DFT results

crystal & space group & system & theory & electronic DOS in a window of about ±0.4 eV centered on the Fermi energy [states/eV per atom] \\
\hline
NbW3 & Immm & - & OFR2 & 0.412 \\
PtCu$_6$ & R-3m, no. 166 & Au incorporated on the Pt sublattice, 1/4 substitution & SG4 & 0.307 \\